Calculated properties

* a free-standing (201) film of 5 cation layers cut from antipolar orthorhombic (Pbca) ZrO2, indexed on a 10.1 × 5.3 × 5.1 Å cell, bare: r2SCAN+rVV10 (remark: not checked against measurements; it may have no barrier to the lower form; only metastable) mean cation–O bond length for 2-coordinate O on the higher-vacuum-level side 2.00 angstrom, average partial charge (Bader) of O with cation coordination number 2 at the higher-vacuum-level termination -1.26 e, mean cation–O bond length for 3-coordinate O on the higher-vacuum-level side 2.13 angstrom, average partial charge (Bader) of O with cation coordination number 3 at the higher-vacuum-level termination -1.31 e
* slab model of the monoclinic Hf0.5Zr0.5O2 (-101) surface (P21/c, free-standing, 8 cation layers), 1 additional O incorporated as peroxide at each surface, cell area 35 Å², Hf and Zr on alternating atomic planes: r2SCAN+rVV10 (remark: not checked against measurements) ⟨dM–O⟩ for μ_2-O at the lower-E_vac surface 1.99 angstrom, mean Bader charge on O atoms coordinated by 2 cations on the lower-vacuum-level face -1.23 e, ⟨dM–O⟩ for μ_3-O at the lower-E_vac surface 2.07 angstrom, mean Bader charge on O atoms coordinated by 3 cations on the lower-vacuum-level face -1.30 e, mean bond length of peroxide O bound to 2 cations (at the face with the lower vacuum level) 2.21 Å, mean Bader charge of peroxide O bound to 2 cations (at the face with the lower vacuum level) -0.69 e
* free-standing brookite TiO2 nanosheet with (111) faces and 4 cation layers, indexed with a = 9.2 Å, b = 5.4 Å, c = 5.1 Å, no adsorbates: r2SCAN+rVV10 (remark: not checked against measurements) ⟨dM–O⟩ for surface μ_2-O 1.83 angstrom, mean QTAIM charge of surface O with 2 nearest-neighbour cations -1.06 e, ⟨dM–O⟩ for surface μ_3-O 1.98 angstrom, mean QTAIM charge of surface O with 3 nearest-neighbour cations -1.19 e
* slab model of the monoclinic HfO2 (-101) surface (P21/c, free-standing, 8 cation layers), clean film held at +1.5% biaxial lattice strain: r2SCAN+rVV10 (remark: not checked against measurements) ⟨dM–O⟩ for surface μ_2-O 2.00 angstrom, mean QTAIM charge of surface O with 2 nearest-neighbour cations -1.29 e, ⟨dM–O⟩ for surface μ_3-O 2.10 angstrom, mean QTAIM charge of surface O with 3 nearest-neighbour cations -1.30 e